DFT results

We ran r2SCAN on O_i at the a-SiO2/a-InGaZnO4 interface (model no. 2) (depth of 5.2 Å in amorphous InGaZnO4 from interface 2, 1 O neighbor(s) in charge state +2, 1 Si and 2 Zn neighbor(s) in charge state -2) (remark: one site in one model; a metastable level in HSE06; the glass itself may hold the carrier; its depth differs with its charge; the same calculation in HSE06 missed its lab check) and found that its (-1/-2) charge transition level above the VBM of amorphous InGaZnO4 is 0.61 eV.
We ran r2SCAN on interstitial-type O defect near the boundary of non-crystalline Al2O3 on non-crystalline InGaZnO4 (2.3 Å from interface 1 inside amorphous Al2O3, coordinated by 1 Al + 1 In + 1 O in the +1 charge state and by 2 Al + 1 In in the -2 state) (remark: one site in one model; a metastable level in HSE06; the glass itself may hold the carrier; includes a wider rearrangement of the stack; the defect moves or rebonds away from this site; not converged with the cell's size; its depth differs with its charge; the same calculation in HSE06 missed its lab check) and found that its (-1/-2) charge transition level above the VBM of amorphous InGaZnO4 is 0.77 eV.